{"compound": "rutile VO₂", "space_group": "P4₂/mnm", "system": "(001)-oriented surface, 7.0 Å film", "method": "PBE+D2", "magnetization M [Bohr magnetons per atom]": 0.2}
{"compound": "CuPt-ordered Ga₀.₅Al₀.₅As", "system": "(112̄0)-oriented surface, 6.0 Å film", "method": "HSE06@PBE", "computed E_g (direct) [eV]": 1.025}
{"compound": "In5AlGa2P3Sb5", "space_group": "Pm", "method": "DFT (r2SCAN)", "average nearest-neighbor distance around Ga (CN = 4) [Å]": 2.606, "average nearest-neighbor distance around Al (CN = 4) [Å]": 2.561}
{"compound": "orthorhombic ordered Sn₀.₅Ge₀.₅Se", "space_group": "Cmc2₁", "system": "(110)-oriented surface, 4.2 Å film", "method": "DFT (r2SCAN)", "average nearest-neighbor distance ⟨d_NN⟩ [Å]": 2.603, "film thickness (nucleus to nucleus) [Å]": 2.628, "min. internuclear distance [Å]": 2.538}